Calculated properties

We ran LAK on r2SCAN geometries on an O atom (bonded to 2 In and 1 Ga; to 2 In, 1 Ga and 1 Zn without the defect; 3.24 Å from the defect) at an O vacancy (charge +2; the missing O was bonded to 1 In and 3 Zn; nearest metals Zn at 1.9 Å, Zn at 2.1 Å, In at 2.6 Å, Zn at 2.9 Å and Ga at 3.3 Å) in amorphous InGaZnO4 (cooled at 270 K/ps) (remark: such values missed their lab check; a learned potential made the glass; includes a lasting rearrangement of the glass) and found that its nuclear quadrupole coupling constant C_Q of ¹⁷O is 2.67 MHz.
When an O vacancy near the amorphous Al2O3/β-Ga2O3(-201) interface (3.1 Å into the amorphous Al2O3 from interface 1, total charge +1, reaction: H in the O vacancy → the vacancy + H on a nearby anion) is calculated with HISS (remark: one path at one site in one model; the reactants have a lower arrangement; not checked against measurements), the Ea,fwd is 3.00 eV and the EFS − EIS is 2.83 eV.
When Ag_Cu substitutional defect in amorphous Cu50Zr50 (arithmetic mean over sites) is calculated with r2SCAN meta-GGA (remark: not checked against measurements; a learned potential made the glass; only 2 sites gave a value; sites were chosen for an easy hop of the host's atom), the impurity–vacancy binding energy with a neighboring V_Cu (positive values mean attraction) is 0.07 eV.
We ran rev-vdW-DF2 on H loss from cyclo[CCH2CH2CHCHCH2CH2CH]* to the surface, giving cyclo[CCH2CH2CHCHCHCH2CH]* + H*, on Rh(211) and found that its C–H distance in the transition state, breaking bond is 1.46 Å, its transition-state imaginary-mode wavenumber with immobile slab atoms, sign dropped is 792 cm-1, its net charge on the adsorbate at the saddle point (Bader partitioning) is -0.22 e and its ZPE correction to Ea,fwd is -0.13 eV.
We ran rev-vdW-DF2 on a coherently strained W film on bare TiN(100) (remark: the same calculation in r2SCAN+rVV10 missed its lab check on wetting) and found that its ΔEf (ML 1) per atom vs. unstrained bulk metal, negative for wetting is 1.98 eV, its layer-resolved formation energy per atom, ML 2, relative to unstrained bulk metal is -0.04 eV, its layer-resolved formation energy per atom, ML 3, relative to unstrained bulk metal is 0.35 eV, its γ(1 ML/substrate) − γ(bare substrate), with μ_metal = E_bulk is 3.55 J/m2 and its binding energy per atom of the first monolayer relative to free atoms (positive = bound) is 6.76 eV.
When an isolated neutral F–Os atom pair (lowest-lying state found, taken as positive with the positive pole at Os) is calculated with scalar-relativistic r2SCAN, the dipole moment at R = 0.5 Å is -1.02 D, the dipole moment at R = 0.6 Å is -1.11 D, the dipole moment at R = 0.7 Å is -3.29 D, the dipole moment at R = 0.8 Å is -3.08 D, the dipole moment at R = 0.9 Å is -3.10 D and the dipole moment at R = 1 Å is -3.31 D.
When a Zn atom (bonded to 4 O at 1.92 to 2.08 Å) in non-crystalline In–Ga–Zn oxide with [In]:[Ga]:[Zn] = 5:1:6 (melt-quench model no. 2, without defects) is calculated with r2SCAN with semicore states (remark: such values missed their lab check; a learned potential made the glass), the nuclear quadrupole coupling constant C_Q of ⁶⁷Zn is -23.0 MHz.
We ran GGA-PBEsol on an adsorbed Ru monomer on Mo(110) stretched biaxially by 3% (remark: the same calculation in r2SCAN+rVV10 missed its lab check on metal adatoms) and found that its adsorption energy relative to the free atom (negative = bound) is -7.266 eV.
We ran PBE0-D3(BJ) on the gas-phase reaction SnCl3(SH) → SnCl3 + SH (remark: not checked against measurements) and found that its reaction enthalpy for bond cleavage at 298 K is 275.2 kJ mol⁻¹ and its entropy change of the reaction at 298 K and 1 bar is 143 J/(mol K).
When cyclic surface species [C(C(C)(CH3))CHCHC(CH)CHCH] on Ru(10-11) is calculated with rev-vdW-DF2, the net Bader charge of the adsorbate is -1.18 e, the ΔWF on adsorption, 1.59 nm² per adsorbate is -0.68 eV and the highest harmonic vibrational frequency of the adsorbate is 3067 cm-1.
We ran r2SCAN with HSE06 band edges on H on N's site in wurtzite GaN [P63mc] (with the pure elements as reservoirs) (remark: not checked against measurements) and found that its formation energy with the Fermi level at midgap is 3.04 eV and its equilibrium charge state for a mid-gap Fermi level is 2 e.
When the reaction CCCC(CF2)O* → CCCC(CF)O* + F* on Al-terminated θ-CuAl2(001) is calculated with optB88-vdW//rev-vdW-DF2 (remark: not checked against measurements; the surface itself rearranges), the ΔEr (each adsorbed species calculated separately) is -1.71 eV.
When the Langmuir–Hinshelwood step SiF* + H* → HF* + Si* on Si-terminated CoSi2(111) is calculated with optB88-vdW//rev-vdW-DF2 (remark: not checked against measurements), the ΔEr (each adsorbed species calculated separately) is 1.55 eV.
When an O atom (neighbours Ga at 1.79 Å (which has 4 O), Ga at 1.81 Å (5 O); 2.86 Å from the defect) at an O vacancy holding one H (charge -1; as H on metal; the missing O was bonded to 3 Ga; nearest metals Ga at 1.5 Å, Ga at 1.7 Å, Ga at 2.1 Å, Ga at 3.2 Å and Ga at 3.4 Å) in amorphous Ga-Zn mixed oxide with a molar Ga-to-Zn ratio of 5:1 is calculated with LAK ΔSCF on r2SCAN geometries (remark: not checked against measurements; a learned potential made the glass; metals trap two of the electrons, and in HSE06 such forms are almost never as stable as charge +1; without the cell's charged background, about 0.2 eV higher per unit of positive charge), the O 1s XPS binding energy shift vs. the mean over O atoms in the defect-free film is -1.08 eV.
We ran r2SCAN+rVV10 on anatase TiO2 with 2 Al for Ti and 1 O vacancy in 16 formula units (lowest arrangement found, stress-free, space group P2/m) (remark: not checked against measurements; its symmetry isn't settled) and found that its calculated energy gap is 2.75 eV.
When the reaction Ir(acac)(CO)2* → Ir(CH3C(O)CC(CH3)O)(CO)2* + H* on Ir(111) (acac: acetylacetonate) is calculated with r2SCAN+rVV10//rev-vdW-DF2 (remark: the same calculation in rev-vdW-DF2 missed its lab check), the Ea from the adsorbed reactant is 0.99 eV and the TS energy vs. gas-phase reactant is -2.58 eV.